DFT results

[r2SCAN+rVV10] trigonal CsKPdCl6 (P312): E_form = -1.36 eV/atom
[GW (G0W0 from r2SCAN)] monoclinic BiCd4O(BO3)3 (Cm): theoretical direct band gap = 4.71 eV, quasi-particle pole strength at the valence band top = 0.78, quasiparticle residue at the bottom of the conduction band = 0.83, theoretical band gap including spin-orbit coupling = 3.88 eV, theoretical E_g^dir (with SOC) = 4.42 eV